Calculated properties

Calculations on AgCu$_{4}$Pd (space group F$\bar{4}$3m, cubic) with PBEsol+SOC yield an average DOS within approximately ±0.2 eV of the Fermi level of 0.411 states/eV per atom.
With r2SCAN+D3(BJ), we obtain for TaZrHfS$_{6}$ (space group R3, rhombohedral) an average DOS within approximately ±0.2 eV of the Fermi level of 0.393 states/eV per atom.
Calculations on Au$_{4}$Zr (space group I4/m, tetragonal) with HSEsol+SOC yield an average DOS within approximately ±0.2 eV of the Fermi level of 0.256 states/eV per atom.
With PBEsol, we obtain for PdNi$_{2}$Pt$_{4}$Fe (space group Pm, monoclinic) an average DOS within approximately ±0.2 eV of the Fermi level of 1.163 states/eV per atom, an electron spin polarization in an energy window around E$_{F}$ of -46.42 % and a max. atomic spin moment m$_{s}$ of 2.947 μ_B.
With rSCAN, we obtain for B2 CoSi (-0.8% uniaxial deformation along [001]) (remark: doubtful: the average over energy may be far from the value at the Fermi level itself, and can even change the other way) an average DOS within approximately ±0.2 eV of the Fermi level of 0.534 states/eV per atom.
Calculations on W$_{4}$C$_{3}$ (space group R$\bar{3}$m, rhombohedral) with OFR2 yield an average DOS within approximately ±0.2 eV of the Fermi level of 0.481 states/eV per atom.
Calculations on FeNaP (space group P4/nmm, tetragonal) with r²SCAN yield an average DOS within approximately ±0.2 eV of the Fermi level of 0.363 states/eV per atom.
With r²SCAN, we obtain for Fe5Zn (space group Cmmm) an average DOS within approximately ±0.2 eV of the Fermi level of 0.432 states/eV per atom, an electron spin polarization in an energy window around E$_{F}$ of -27.72 % and a max. atomic spin moment m$_{s}$ of 2.717 μ_B.
With WC, we obtain for Zr6RuIn2 (space group P-62m) an average DOS within approximately ±0.2 eV of the Fermi level of 1.180 states/eV per atom.
Calculations on GaNi$_{2}$Ba (space group P6$_{3}$/mmc, hexagonal) with rev-vdW-DF2 yield an average DOS within approximately ±0.2 eV of the Fermi level of 0.609 states/eV per atom.
With r²SCAN, we obtain for IrPt4Al5 (space group P4/mmm) an average DOS within approximately ±0.2 eV of the Fermi level of 0.351 states/eV per atom.
Calculations on NiPdSi (space group P4/nmm, tetragonal) (with the lattice vectors of PdNiGe) with r²SCAN yield an average DOS within approximately ±0.2 eV of the Fermi level of 0.151 states/eV per atom.
Calculations on Ga$_{2}$CoFeMn$_{2}$Mo$_{2}$ (space group P$\bar{4}$m2, tetragonal) with BEEF-vdW yield an average DOS within approximately ±0.2 eV of the Fermi level of 0.824 states/eV per atom.
Calculations on MnFe (space group Pm-3m) with GW (G0W0@PBE) yield an average DOS within approximately ±0.2 eV of the Fermi level of 1.047 states/eV per atom and an electron spin polarization in an energy window around E$_{F}$ of 55.59 %.
Calculations on Ni$_{3}$Zr$_{2}$Si$_{4}$ (space group P$\bar{3}$m1, trigonal) with OFR2 (remark: doubtful: the average over energy may be far from the value at the Fermi level itself, and can even change the other way) yield an average DOS within approximately ±0.2 eV of the Fermi level of 0.414 states/eV per atom.
Calculations on PtAlMn$_{2}$ (space group P4/mmm, tetragonal) with LDA (remark: not the ground state) yield an average DOS within approximately ±0.2 eV of the Fermi level of 0.945 states/eV per atom, a mean magnitude of the group velocity on the Fermi surface of 3.160 10⁵ m/s, an electron spin polarization in an energy window around E$_{F}$ of 1.04 % and a max. atomic spin moment m$_{s}$ of 2.085 μ_B.